When ScAlN2 (P4/mmm) (at 3 GPa) is calculated with GLLB-SC, the calculated band gap Eg is 2.28 eV.

When tetragonal TiSiO4 (I-4, tetragonal) is calculated with rigid-ion Morse (force field), the aggregate compressional wave velocity VP is 8.934 km s⁻¹, the vt (polycrystal) is 4.216 km s⁻¹ and the elastic-constant Debye temperature TD is 520.2 K.